formula; symmetry; case; theory; remark; calculated band gap [eV]; observed
PbSi2Ge3; No. 119; (100) surface plane, 4.1 Å film; DFT (PBE); -; 0.00; -
metallic rhodium (Rh); -; (110) slab, about 8 Å thick, with Fe for the outermost Rh; DFT-LDA; -; 0.00; -
ordered GeS0.5Te0.5; No. 8; -; DFT (PBEsol); -; 0.38; -
BiSbTe3; No. 10; 2D form, 2 layers; vdW-DF-cx; -; 0.43; -
θ-Al2O3; C2/m; (001) surface, 21.9 Å film; DFT (PBE); -; 2.84; bulk Al2O3 (θ, C2/m): band gap = 7.4 eV
ZrHfO4; P2/c; (001) surface, 10.6 Å film; HSE06@PBE; -; 5.31; -
GeSi5; No. 44; (100) surface plane, 5.8 Å film, hydrogen-capped; DFT (PBE); -; 1.53; -
CdHg2Zn3Se6; No. 8; (010) surface plane, 12.7 Å film; GLLB-SC; -; 1.75; -
nickel ditelluride (NiTe2); -; (10-10) slab, about 10 Å thick, with P for the outermost Te; DFT (PBE); -; 0.00; -
PtPdCu2; C2/m; (010) surface, 6.8 Å film; DFT (PBE); -; 0.00; -
Cu3Sn; P63/mmc; (0001) surface, 4.3 Å film; DFT-LDA; -; 0.00; bulk Cu3Sn (phase not stated): band gap = 0 eV (a metal, no gap)
ordered Al0.5In0.5P; No. 115; -; DFT (PBEsol); -; 1.50; Al0.5In0.5P (alloy, F-43m): smallest direct gap = 2.61 eV (film, 6e+17 carriers per cm³, p-type cladding layer in laser structure, photoreflectance)
BiSbS2I2; No. 26; 2D form, 2 layers; HSE06 hybrid DFT; -; 2.27; -
Fe2SbAsS2; No. 2; (010) surface plane, 10.8 Å film; WC; doubtful; 0.00; -
SnGe3Si4C8; No. 160; -; HSE06@PBE; -; 2.09; -
SrPbTi2O6; No. 225; -; HSE03; -; 2.99; Pb0.5Sr0.5TiO3 (alloy): optical gap = 3.55 eV (film)